When a Ga0.3125Al0.6875N/Ga0.75Al0.25N heterostructure, strained to AlN (0001) is calculated with HSE06+SOC (remark: this method failed a lab check: barrier for holes), the ΔEv (Ga0.3125Al0.6875N relative to Ga0.75Al0.25N) is -0.368 eV.

We ran r²SCAN+rVV10 with HSE06 band edges on cubic InP(100) grown on tetragonal AlGaAs2(001) [zincblende (100)], lattice match 4 (remark: not checked against measurements) and found that its ΔEv (InP relative to AlGaAs2) is -0.24 eV and its ΔEc (InP relative to AlGaAs2) is -0.60 eV.